First-principles data

fluorinated (-111) surface of monoclinic HfO$_{2}$ with 18.3 fluorine atoms per square nanometer, recoil ejection of HfF from the surface, Hf at z$_{top}$ − 2.72 Å (z$_{top}$ = highest atom), HfF kicked as one unit along the outward normal with its shared ligands, bonded to the surface via 4 Hf-O, 3 Hf-F and 1 F-Hf, A = 1.31 nm², T = 0 K, 22.25 eV recoil, single trajectory, fragment = kicked atoms + ligands that went with them − any that came off; r2SCAN molecular dynamics (remark: may be off, as the trajectory didn't conserve energy well); rise of the departing fragment at a time of 96.21 fs 3.53 Å; rise of the departing fragment at a time of 115.67 fs 4.03 Å; rise of the departing fragment at a time of 138.61 fs 4.51 Å; rise of the departing fragment at a time of 165.76 fs 5.00 Å; rise of the departing fragment at a time of 195.29 fs 5.56 Å; rise of the departing fragment at a time of 220.39 fs 6.05 Å